Simulation summary

One impact of a neutral 5 eV Cl atom on Si(100)-(2×1) with F-saturated dimers (1 F on each dimer Si) (polar angle 0°, aim 0.1 Å from highest Si, trajectory clearing F at 1.5 Å above the top by 0.59 Å and Si at the top by 0.10 Å, T_slab = 0 K, at F_max on the projectile) was studied in r²SCAN (remark: not checked against measurements; one trajectory, not a mean), where its E_pot relative to the resting slab plus the isolated projectile equals 1.79 eV.